First-principles data

[transition-state theory with Eckart tunneling on ωB97M-V//ωB97X-D3(BJ)] gas-phase oxidative addition Ru(Me-amd)2(CO) + CH3CH2I → Ru(Me-amd)2(C2H5)I(CO), Me-amd: N,N'-dimethylacetamidinate (remark: this method missed its lab check on rates; may be far slower at low pressure; backside and radical paths weren't searched): log10 per-collision reaction probability (HPL, 100 °C) = -15.7, log10 per-collision reaction probability (HPL, 200 °C) = -13.8, log10 per-collision reaction probability (HPL, 300 °C) = -12.5, log10 per-collision reaction probability (HPL, 400 °C) = -11.5
[r²SCAN on HSE06 geometries] monoclinic ZrO2, Ir replacing Zr (Ir_{Zr}), charge 0, spin 1/2, about C1 symmetry, nucleus: Ir with 6 O at 1.94 to 2.12 Å, part of the defect and with the most spin (remark: transition-metal guests' couplings missed their lab check; the orbital term is left out, and may be large; the isotropic part lacks core polarization; in a test radical the isotropic part was over 25% off the all-electron value): anisotropic ¹⁹³Ir hyperfine constant b (A∥ = a + 2b) = -18.1 MHz
[r²SCAN+rVV10] amorphous phase of LaAlO3, one Kr atom, at one cell's bottleneck, in a ring of 5 Al and 5 O atoms, centred 1.62 Å from the nearest atom of the undisturbed glass, closest contact Kr to O 2.56 Å (remark: a learned potential made the glass; bonds of the glass change; a lower path may be missing): jump length across the barrier = 4.6 Å, maximum displacement of any glass atom between the initial and final states of the hop = 1.0 Å, diffusion barrier of that individual hop from its less stable site, with coarser settings = 1.36 eV, migration energy E_m for that individual jump from its deeper side, computed with coarser settings = 2.68 eV
[r²SCAN+rVV10//rev-vdW-DF2] reaction Ti(N(CH3)2)4(g) + 1/3 Si3H8(g) → TiSi(s) + 4 CH3NCH2(g) + 10/3 H2(g) (remark: this method missed its lab check, putting depositions too far uphill): ΔE_rxn (electronic) = 5.39 eV, ΔG_rxn (200 °C, each gas at 1 bar) = 0.87 eV, ΔG_rxn (300 °C, each gas at 1 bar) = 0.08 eV, ΔG_rxn (400 °C, each gas at 1 bar) = -0.71 eV
[DFT-r2SCAN] wurtzite AlN in P6_3mc, no. 186, O interstitial (O_{i}), total spin moment of 0 μB in the 0 charge state and 1 μB in the -1 charge state (remark: one charge is never the lowest (negative U); from an extrapolated curve; such values missed their lab check): relaxation energy in charge state -1, from the equilibrium geometry of charge state 0 = 4.28 eV
[r²SCAN on r²SCAN+rVV10 geometries] unsupported (001) nanosheet comprising 6 cationic layers of orthorhombic Pca21-Hf0.5Zr0.5O2, polar along c, Hf and Zr alternating plane by plane, 1×2 supercell, 2 OH⁻ added to the positive end and 2 H⁺ added to the negative end of the polarization, 2 Sc replacing Hf and 1 missing O per 53 Å² cell, dopants placed in the outermost cation layer at the negative end (remark: not checked against measurements): ΔE_sol for host + bixbyite Sc2O3 → Sc-doped host + monoclinic HfO2 = -0.247 eV per Sc
[LAK on r²SCAN geometries] Ga-Zn-O in the amorphous phase (Ga:Zn at. ratio 1:1), Ga atom (bonded to 5 O; 2.30 Å from the defect) at interstitial H (charge +1; as a hydroxyl; nearest metals Zn at 2.3 Å, Ga at 2.3 Å, Zn at 2.4 Å, Ga at 2.6 Å and Ga at 2.6 Å) (remark: such values missed their lab check; a learned potential made the glass): ⁷¹Ga quadrupole coupling constant (C_Q) = 12.5 MHz
[RPBE on r²SCAN geometries] ZrN in Fm-3m, no. 225, Si on Zr's site at the coherent twin boundary through the cations on (111) (remark: not checked against measurements; the reference site may not be converged; a lower structure may be missing): E_seg at the site nearest the fault plane, negative for binding = 0.393 eV, segregation energy at the lowest-energy site near the fault (negative = bound) = -0.150 eV
[r²SCAN ΔSCF on HSE06 geometries] HfO2 on In2O3 (both amorphous), O atom (bonded to 1 O at 1.44 Å, 2 Hf at 2.25 to 2.37 Å and 1 La at 2.47 Å; bonded to the added La; 2.4 Å into the amorphous HfO2 from the interface) at an O vacancy with 2 La in place of 2 Hf beside it (charge +2; 1.5 Å into the amorphous HfO2 from the interface) in a stack (remark: atoms' shifts narrowly missed their lab check; one small model of the interface; includes a wider rearrangement of the stack; includes this model's interface dipole): E_B − ⟨E_B⟩ for O 1s (average taken inside the amorphous In2O3 without the defect) = 2.70 eV
[HISS] Si vacancy plus 4 H atoms near the interface of Si2N2O on an Si(001) substrate, distance from interface 1 into the Si: 3.5 Å (remark: one site in one model; a nearby site is lower; a lower state of another sort isn't counted; a broken-symmetry spin state; not checked against measurements): binding energy of 4 H atoms with respect to free atoms, positive for bound, Fermi level at the Si conduction-band edge = 12.96 eV
[DFT-r2SCAN] diamond (C), substitutional Al dopant adjacent to interstitial C (Al_{C}–C_{i}), charge -2, Cs symmetry, local vibrational mode: the 2nd highest of 5 found about its light atoms (remark: the defect has a further local mode, which wasn't calculated): proportion of the vibrational mode's kinetic energy localised on the carbon of the defect = 0.53, E_kin(atom)/E_kin(mode) for one C at 1.39 Å from the defect C = 0.26, E_kin(atom)/E_kin(mode) for one C at 1.38 Å from the defect C = 0.17, angle between ⟨111⟩ and the displacement of the defect C atom = 13 °
[r²SCAN+rVV10] α-cristobalite SiO2(101) slab bearing 4.9 single silanols (≡Si-OH) per square nanometer of surface, band of the O-H stretch of weakly hydrogen-bonded OH bonded to Si (the higher in wavenumber of 2 such; one mode per cell) at the reacting site before the step O-H* + Ir(MeCp)(chd) → O-Ir(chd)* + MeCpH (chd = 1,3-cyclohexadiene), cell area 1.6 nm² (remark: such values missed their lab check in r2SCAN+rVV10): harmonic wavenumber = 3773 cm^-1, harmonic wavenumber after deuteration (H → D) = 2748 cm^-1
[HSE06 ΔSCF on r²SCAN geometries] zinc-blende AlAs in F-43m, Si on Al's site next to Si on Al's site, charge 0, atom: As with 1 Si at 2.34 Å and 2 Al at 2.46 Å, 2.3 Å from the defect (remark: such values missed their lab check; one k-point can split like atoms by about 0.3 eV): As 3d core-level shift relative to the perfect crystal = -0.27 eV
[DFT-r2SCAN] TiB2 in P6/mmm, no. 191, C interstitial (C_{i}), another low-energy site, C with 2 B and 3 Ti neighbors, 1.61 Å from the nearest ideal B lattice position: q_Bader(C) = -1.88 e, V_Bader(C) = 8.9 Å^3
[DFT-HSE06] wurtzite GaN in P6_3mc, no. 186, Fe replacing Ga adjacent to Li replacing Ga (Fe_{Ga}–Li_{Ga}), charge +1, spin 3, about Cs symmetry, nucleus: Ga with 4 N at 1.93 to 1.96 Å, 3.2 Å from the atom with the most spin, mean of 2 alike, the lower in isotropic coupling's size of 2 such (remark: may be spin-contaminated; the isotropic part lacks core polarization): gallium-69 contact hyperfine constant = -11.2 MHz, axial hyperfine coupling constant b of ⁶⁹Ga (with A∥ = a + 2b) = 1.07 MHz
[DFT (LDA)] V-substituted TiO2 (rutile phase, 4 V replacing Ti, 1 Ti vacancy, 16 f.u. cell), stress-free C2 structure, lowest-energy arrangement identified (remark: not checked against measurements): calculated bandgap = 1.33 eV